First-principles data

When an O atom (bonded to 3 Ga; 2.83 Å from the defect) at an O vacancy (charge 0; the missing O was bonded to 3 Ga; nearest metals Ga at 1.4 Å, Ga at 1.6 Å, Ga at 2.3 Å, Ga at 3.1 Å and Ga at 3.6 Å) in Ga₂O₃ in the amorphous state is calculated with r2SCAN (remark: not checked against measurements; a learned potential made the glass; with the core hole its sign may differ), the initial-state O 1s core-level binding energy shift relative to the O average in the defect-free film is 0.99 eV and the initial-state oxygen 1s core-electron binding energy minus that of the same atom without the defect is 0.34 eV.
When an O atom (bonded to 1 In, 1 Ga and 1 Zn; 2.63 Å from the defect) at an O vacancy with one H 2.6 Å away (charge -1; as H on metal; the missing O was bonded to 3 In; the metals nearest to the vacant site are In at 1.5 Å, In at 2.0 Å, In at 2.3 Å, Ga at 3.1 Å and Zn at 3.2 Å) in amorphous 2:3:1 indium-gallium-zinc oxide is calculated with r2SCAN (remark: not checked against measurements; a learned potential made the glass; metals trap two of the electrons, and in HSE06 such forms are almost never as stable as charge +1; without the cell's charged background, about 0.2 eV higher per unit of positive charge; with the core hole its sign may differ), the initial-state O 1s core-level binding energy shift relative to the O average in the defect-free film is -0.37 eV and the initial-state oxygen 1s core-electron binding energy minus that of the same atom without the defect is 0.29 eV.
When an O atom (bonded to 2 In and 1 Ga; 3.86 Å from the defect) at interstitial H (charge +1; as a hydroxyl; nearest metals In at 2.6 Å, In at 2.6 Å, Zn at 2.7 Å, In at 2.8 Å and In at 3.3 Å) in amorphous 10:1:1 indium-gallium-zinc oxide is calculated with r2SCAN (remark: not checked against measurements; a learned potential made the glass; without the cell's charged background, about 0.2 eV higher per unit of positive charge; with the core hole its sign may differ), the initial-state O 1s core-level binding energy shift relative to the O average in the defect-free film is 0.52 eV and the initial-state oxygen 1s core-electron binding energy minus that of the same atom without the defect is 0.50 eV.
We ran r2SCAN on an O atom (bonded to 3 In and 1 Ga; 3.71 Å from the defect) at an O vacancy holding one H (charge -1; as H on metal; the missing O was bonded to 1 In, 2 Ga and 1 Zn; nearest metals Ga at 1.8 Å, In at 1.9 Å, Ga at 2.3 Å, Zn at 2.3 Å and Ga at 3.5 Å) in amorphous 3:2:1 indium-gallium-zinc oxide (remark: not checked against measurements; a learned potential made the glass; metals trap two of the electrons, and in HSE06 such forms are almost never as stable as charge +1; without the cell's charged background, about 0.2 eV higher per unit of positive charge; with the core hole its sign may differ) and found that its initial-state O 1s core-level binding energy shift relative to the O average in the defect-free film is 0.01 eV and its initial-state oxygen 1s core-electron binding energy minus that of the same atom without the defect is 0.10 eV.
We ran r2SCAN on an O atom (bonded to 1 In and 3 Zn; 2.95 Å from the defect) at interstitial H (charge -1; as H on metal; nearest metals Zn at 1.7 Å, Zn at 1.7 Å, Zn at 2.5 Å, Zn at 2.7 Å and In at 3.0 Å) in amorphous In-Ga-Zn oxide (In:Ga:Zn = 2:1:3) (remark: not checked against measurements; a learned potential made the glass; usually not the lowest form at this charge; includes a lasting rearrangement of the glass; without the cell's charged background, about 0.2 eV higher per unit of positive charge; with the core hole its sign may differ) and found that its initial-state O 1s core-level binding energy shift relative to the O average in the defect-free film is 0.75 eV and its initial-state oxygen 1s core-electron binding energy minus that of the same atom without the defect is 0.28 eV.
When an O atom (bonded to 2 In and 1 Ga; 2.86 Å from the defect) at an O vacancy (charge +2; the missing O was bonded to 2 In and 1 Ga; nearest metals Ga at 2.3 Å, In at 2.5 Å, In at 2.5 Å, Ga at 2.6 Å and In at 2.9 Å) in amorphous In-Ga-O with In:Ga = 3:1 is calculated with r2SCAN (remark: not checked against measurements; a learned potential made the glass; without the cell's charged background, about 0.2 eV higher per unit of positive charge; with the core hole its sign may differ), the initial-state O 1s core-level binding energy shift relative to the O average in the defect-free film is 0.66 eV and the initial-state oxygen 1s core-electron binding energy minus that of the same atom without the defect is 0.59 eV.
We ran r2SCAN on an O atom (bonded to 1 In and 3 Zn; 3.87 Å from the defect) at interstitial H (charge +1; as a hydroxyl; nearest metals Zn at 2.4 Å, Zn at 2.5 Å, Zn at 2.7 Å, In at 2.8 Å and Zn at 3.0 Å) in amorphous In-Zn-O with In:Zn = 1:3 (remark: not checked against measurements; a learned potential made the glass; without the cell's charged background, about 0.2 eV higher per unit of positive charge; with the core hole its sign may differ) and found that its initial-state O 1s core-level binding energy shift relative to the O average in the defect-free film is 0.70 eV and its initial-state oxygen 1s core-electron binding energy minus that of the same atom without the defect is 0.19 eV.
When an O atom (bonded to 1 In and 3 Zn; 2.93 Å from the defect) at an O vacancy (charge +2; the missing O was bonded to 4 Zn; nearest metals Zn at 1.9 Å, Zn at 2.2 Å, Zn at 2.4 Å, Zn at 2.7 Å and Zn at 2.9 Å) in amorphous 1:1:2 indium-gallium-zinc oxide is calculated with r2SCAN (remark: not checked against measurements; a learned potential made the glass; without the cell's charged background, about 0.2 eV higher per unit of positive charge; with the core hole its sign may differ), the initial-state O 1s core-level binding energy shift relative to the O average in the defect-free film is -0.14 eV and the initial-state oxygen 1s core-electron binding energy minus that of the same atom without the defect is -0.13 eV.